DFT results

Formula & Space group & System & Functional & Remark & Result \\
\hline
SnGe$_{3}$Si$_{2}$N$_{8}$ & Imm2, orthorhombic & Al replacing Si, 1 out of 4 & r2SCAN0 & doubtful & M$_{tot}$ per cell 0.500 μB; maximum atom-resolved spin moment 0.120 μB \\
Ge$_{2}$SiN$_{4}$ & I-42d, tetragonal & Sb replacing Ge, 1 out of 8 & LDA & doubtful & M$_{tot}$ per cell 0.089 μB; maximum atom-resolved spin moment 0.014 μB \\
SnGe5N8 & F-43m & neutral Ge vacancy (6-fold site), 28-atom cell & PBE & doubtful & M$_{tot}$ per cell 4 μB \\
InAl3O6 & R3 & N substituting for O (3-fold site), 16.7% N & revPBE & - & M$_{tot}$ per cell 1 μB; maximum atom-resolved spin moment 0.523 μB \\
NaCoF$_{4}$ & Cmmm, orthorhombic & O replacing F (next to 1 Co), dopant: O, 25% & WC & - & M$_{tot}$ per cell 3 μB; maximum atom-resolved spin moment 1.972 μB \\
MgTiO3 & - & neutral Mg-on-Ti antisite in a sheet, 30-atom cell & PBEsol & - & M$_{tot}$ per cell 2 μB; maximum atom-resolved spin moment 0.284 μB \\
LiCaIrH$_{6}$ & F-43m, cubic & Cd replacing Li, 1 out of 4 & r2SCAN & doubtful: the moment doesn't fit the electron count, so bands are partly filled on this k-mesh & M$_{tot}$ per cell 0.756 μB; maximum atom-resolved spin moment 0.141 μB \\
In$_{2}$AlP$_{2}$Sb & P3m1, trigonal & Sn replacing In (site 3 of 4), 1 out of 12 & PBE & doubtful & M$_{tot}$ per cell 0.366 μB; maximum atom-resolved spin moment 0.050 μB \\